Within r2SCAN+U, triiron tetraoxide (Pmma) (remark: the magnetic order is undecided) is found to have a largest atomic magnetic moment of 3.91 Bohr magnetons, a magnetic polarization J of 0.60 T and an energy by which FM order is favored over the best competing order of -158 meV per magnetic atom. Experiment gives Fe3O4 (Fd-3m) an ordered moment of 3.82 μB (single crystal, for Fe, 298 K, A (tetrahedral) site, 1.2% Ti, room temperature uncertain) and a saturation magnetisation of 0.603 T (bulk value).
Within r2SCAN+U, AgCoF8 (C2/m) is found to have a largest atomic magnetic moment of 2.22 Bohr magnetons, a magnetic polarization J of 0.18 T and an energy by which FM order is favored over the best competing order of 0.0 meV per magnetic atom.
Within r2SCAN meta-GGA, LiNi3H4 (Pm-3m) (remark: the magnetic order is undecided) is found to have a largest atomic magnetic moment of 0.05 Bohr magnetons, a magnetic polarization J of 0.04 T, an absolute spin polarisation at the Fermi level of 4 % and an energy by which FM order is favored over the best competing order of 0.0 meV per magnetic atom.
AgMnCl3 (P6322) was studied in r2SCAN+rVV10, where its largest atomic magnetic moment equals 4.41 Bohr magnetons, its magnetic polarization J equals 0.00 T and its energy by which FM order is favored over the best competing order equals -35.2 meV per magnetic atom.